Computed values

| Crystal | Space group | System | Functional | Calculated VBM–CBM gap [eV] |
|---|---|---|---|---|
| GeSc2TiO6 | R3 | -1% biaxial strain in the (0001) plane | PBEsol | 1.60 |